Formula & Case & Method & Remark & Result \\
\hline
an isolated pair of neutral Ar and Hg atoms & lowest electronic state found, relative to the separate atoms & scalar-relativistic Hartree-Fock & not checked against measurements & interaction energy ΔE_int at 0.3 Å 8349.3 eV; interaction energy ΔE_int at 0.35 Å 5631.6 eV; interaction energy ΔE_int at 0.4 Å 3909.3 eV; interaction energy ΔE_int at 0.45 Å 2776.5 eV; interaction energy ΔE_int at 0.5 Å 2021.3 eV; interaction energy ΔE_int at 0.6 Å 1147.2 eV \\
isolated neutral Ca–Zr diatomic system & lowest-energy state found, with respect to the isolated atoms & scalar-relativistic PBE0 & not checked against measurements & interaction energy ΔE_int at 1.2 Å 57.03 eV; interaction energy ΔE_int at 1.3 Å 38.14 eV; interaction energy ΔE_int at 1.4 Å 25.51 eV; interaction energy ΔE_int at 1.5 Å 16.95 eV; interaction energy ΔE_int at 1.6 Å 11.16 eV; interaction energy ΔE_int at 1.8 Å 4.832 eV \\
isolated neutral H–Pt diatomic system & lowest-energy state found, with respect to the isolated atoms & scalar-relativistic LDA & not checked against measurements; lacks spin-orbit coupling, which matters here & interaction energy ΔE_int at 0.45 Å 180.1 eV; interaction energy ΔE_int at 0.5 Å 130.6 eV; interaction energy ΔE_int at 0.6 Å 70.24 eV; interaction energy ΔE_int at 0.7 Å 38.14 eV; interaction energy ΔE_int at 0.8 Å 20.15 eV; interaction energy ΔE_int at 0.9 Å 9.681 eV \\
isolated neutral Cr–Cs diatomic system & lowest-energy state found, with respect to the isolated atoms & scalar-relativistic LDA & not checked against measurements & interaction energy ΔE_int at 2.2 Å 0.734 eV; interaction energy ΔE_int at 2.4 Å -0.086 eV; interaction energy ΔE_int at 2.6 Å -0.559 eV; interaction energy ΔE_int at 2.8 Å -0.837 eV; interaction energy ΔE_int at 3 Å -0.982 eV \\
isolated neutral Mg–Bi diatomic system & lowest-energy state found, with respect to the isolated atoms & scalar-relativistic CCSD(T) & not checked against measurements; lacks spin-orbit coupling, which matters here & interaction energy ΔE_int at 1 Å 132.3 eV; interaction energy ΔE_int at 1.1 Å 86.20 eV; interaction energy ΔE_int at 1.2 Å 57.56 eV; interaction energy ΔE_int at 1.3 Å 39.35 eV; interaction energy ΔE_int at 1.4 Å 27.40 eV; interaction energy ΔE_int at 1.5 Å 19.22 eV \\
an isolated pair of neutral La and W atoms & lowest electronic state found, relative to the separate atoms & scalar-relativistic r2SCAN & not checked against measurements & interaction energy ΔE_int at 0.9 Å 491.8 eV; interaction energy ΔE_int at 1 Å 306.4 eV \\
isolated neutral As–W diatomic system & lowest-energy state found, with respect to the isolated atoms & scalar-relativistic LDA & not checked against measurements; lacks spin-orbit coupling, which matters here & interaction energy ΔE_int at 1.6 Å 7.512 eV; interaction energy ΔE_int at 1.8 Å -1.146 eV; interaction energy ΔE_int at 2 Å -4.352 eV; interaction energy ΔE_int at 2.2 Å -5.031 eV \\
isolated neutral S–Cd diatomic system & lowest-energy state found, with respect to the isolated atoms & scalar-relativistic ωB97M-V & not checked against measurements & interaction energy ΔE_int at 0.25 Å 8194.8 eV; interaction energy ΔE_int at 0.3 Å 5461.2 eV; interaction energy ΔE_int at 0.35 Å 3779.1 eV; interaction energy ΔE_int at 0.4 Å 2645.4 eV; interaction energy ΔE_int at 0.45 Å 1902.4 eV; interaction energy ΔE_int at 0.5 Å 1405.6 eV \\
isolated neutral Ge–In diatomic system & lowest-energy state found, with respect to the isolated atoms & scalar-relativistic LDA & not checked against measurements & interaction energy ΔE_int at 0.8 Å 453.6 eV; interaction energy ΔE_int at 0.9 Å 280.7 eV; interaction energy ΔE_int at 1 Å 172.4 eV; interaction energy ΔE_int at 1.1 Å 106.4 eV; interaction energy ΔE_int at 1.2 Å 66.46 eV; interaction energy ΔE_int at 1.3 Å 41.88 eV \\
isolated neutral Ga–Ge diatomic system & lowest-energy state found, with respect to the isolated atoms & scalar-relativistic LDA & not checked against measurements & interaction energy ΔE_int at 0.25 Å 10088.7 eV; interaction energy ΔE_int at 0.3 Å 6654.4 eV; interaction energy ΔE_int at 0.35 Å 4392.9 eV; interaction energy ΔE_int at 0.4 Å 2997.7 eV; interaction energy ΔE_int at 0.45 Å 2132.5 eV; interaction energy ΔE_int at 0.5 Å 1557.1 eV \\
isolated neutral Sc–Br diatomic system & lowest-energy state found, with respect to the isolated atoms & scalar-relativistic CCSD(T) & not checked against measurements & interaction energy ΔE_int at 0.25 Å 7975.2 eV; interaction energy ΔE_int at 0.3 Å 5203.8 eV; interaction energy ΔE_int at 0.35 Å 3602.1 eV; interaction energy ΔE_int at 0.4 Å 2563.0 eV; interaction energy ΔE_int at 0.45 Å 1796.8 eV; interaction energy ΔE_int at 0.5 Å 1294.3 eV \\
isolated neutral Al–Kr diatomic system & lowest-energy state found, with respect to the isolated atoms & scalar-relativistic MP2 & not checked against measurements & interaction energy ΔE_int at 1.2 Å 48.39 eV; interaction energy ΔE_int at 1.3 Å 33.72 eV; interaction energy ΔE_int at 1.4 Å 23.41 eV; interaction energy ΔE_int at 1.5 Å 16.27 eV; interaction energy ΔE_int at 1.6 Å 11.36 eV; interaction energy ΔE_int at 1.8 Å 5.680 eV \\
isolated neutral Sc–La diatomic system & lowest-energy state found, with respect to the isolated atoms & scalar-relativistic r2SCAN & not checked against measurements; r2SCAN's free La atom has a configuration that isn't the lowest in CCSD(T) & interaction energy ΔE_int at 1.6 Å 13.61 eV; interaction energy ΔE_int at 1.8 Å 4.824 eV; interaction energy ΔE_int at 2 Å 0.628 eV; interaction energy ΔE_int at 2.2 Å -1.010 eV; interaction energy ΔE_int at 2.4 Å -1.602 eV \\
an isolated pair of neutral Ga atoms & lowest electronic state found, relative to the separate atoms & scalar-relativistic LDA & not checked against measurements & interaction energy ΔE_int at 2 Å -1.180 eV; interaction energy ΔE_int at 2.2 Å -1.829 eV \\
isolated neutral Te–Cs diatomic system & lowest-energy state found, with respect to the isolated atoms & scalar-relativistic Hartree-Fock & not checked against measurements & interaction energy ΔE_int at 2.4 Å 2.472 eV; interaction energy ΔE_int at 2.6 Å 0.584 eV; interaction energy ΔE_int at 2.8 Å -0.461 eV \\
an isolated pair of neutral H and Rb atoms & lowest electronic state found, relative to the separate atoms & scalar-relativistic r2SCAN & not checked against measurements & interaction energy ΔE_int at 0.05 Å 7144.1 eV; interaction energy ΔE_int at 0.07 Å 4478.1 eV; interaction energy ΔE_int at 0.1 Å 2631.0 eV; interaction energy ΔE_int at 0.125 Å 1835.6 eV; interaction energy ΔE_int at 0.15 Å 1336.3 eV; interaction energy ΔE_int at 0.2 Å 770.2 eV \\
isolated neutral Na–Bi diatomic system & lowest-energy state found, with respect to the isolated atoms & scalar-relativistic MP2 & not checked against measurements; lacks spin-orbit coupling, which matters here & interaction energy ΔE_int at 2.6 Å -0.678 eV \\
isolated neutral Ni–Ga diatomic system & lowest-energy state found, with respect to the isolated atoms & scalar-relativistic CCSD(T) & not checked against measurements & interaction energy ΔE_int at 1.3 Å 20.16 eV; interaction energy ΔE_int at 1.4 Å 11.67 eV; interaction energy ΔE_int at 1.5 Å 6.360 eV; interaction energy ΔE_int at 1.6 Å 3.044 eV; interaction energy ΔE_int at 1.8 Å -0.230 eV; interaction energy ΔE_int at 2 Å -1.478 eV \\
isolated neutral Ag–Au diatomic system & lowest-energy state found, with respect to the isolated atoms & scalar-relativistic ωB97M-V & not checked against measurements & interaction energy ΔE_int at 1.5 Å 34.16 eV; interaction energy ΔE_int at 1.6 Å 21.54 eV; interaction energy ΔE_int at 1.8 Å 7.466 eV; interaction energy ΔE_int at 2 Å 1.381 eV; interaction energy ΔE_int at 2.2 Å -1.069 eV; interaction energy ΔE_int at 2.4 Å -1.890 eV \\
an isolated pair of neutral C and W atoms & lowest electronic state found, relative to the separate atoms & scalar-relativistic r2SCAN & not checked against measurements; lacks spin-orbit coupling, which matters here & interaction energy ΔE_int at 0.8 Å 122.9 eV; interaction energy ΔE_int at 0.9 Å 69.87 eV; interaction energy ΔE_int at 1 Å 39.12 eV; interaction energy ΔE_int at 1.1 Å 20.71 eV; interaction energy ΔE_int at 1.2 Å 9.462 eV; interaction energy ΔE_int at 1.3 Å 2.560 eV \\
isolated neutral Ne–Pt diatomic system & lowest-energy state found, with respect to the isolated atoms & scalar-relativistic LDA & not checked against measurements; lacks spin-orbit coupling, which matters here & interaction energy ΔE_int at 2.6 Å -0.041 eV; interaction energy ΔE_int at 2.8 Å -0.050 eV \\
isolated neutral Nb–Re diatomic system & lowest-energy state found, with respect to the isolated atoms & scalar-relativistic r2SCAN & not checked against measurements; lacks spin-orbit coupling, which matters here & interaction energy ΔE_int at 1.1 Å 129.3 eV; interaction energy ΔE_int at 1.2 Å 75.78 eV; interaction energy ΔE_int at 1.3 Å 42.86 eV; interaction energy ΔE_int at 1.4 Å 22.60 eV; interaction energy ΔE_int at 1.5 Å 10.29 eV; interaction energy ΔE_int at 1.6 Å 3.016 eV \\
isolated neutral P–Cl diatomic system & lowest-energy state found, with respect to the isolated atoms & scalar-relativistic MP2 & not checked against measurements & interaction energy ΔE_int at 0.15 Å 9227.1 eV; interaction energy ΔE_int at 0.2 Å 5322.4 eV; interaction energy ΔE_int at 0.25 Å 3346.0 eV; interaction energy ΔE_int at 0.3 Å 2271.9 eV; interaction energy ΔE_int at 0.35 Å 1652.0 eV; interaction energy ΔE_int at 0.4 Å 1202.6 eV \\
isolated neutral C–As diatomic system & lowest-energy state found, with respect to the isolated atoms & scalar-relativistic PBE0 & not checked against measurements & interaction energy ΔE_int at 0.4 Å 813.6 eV; interaction energy ΔE_int at 0.45 Å 577.8 eV; interaction energy ΔE_int at 0.5 Å 418.8 eV; interaction energy ΔE_int at 0.6 Å 233.9 eV; interaction energy ΔE_int at 0.7 Å 139.6 eV; interaction energy ΔE_int at 0.8 Å 86.11 eV \\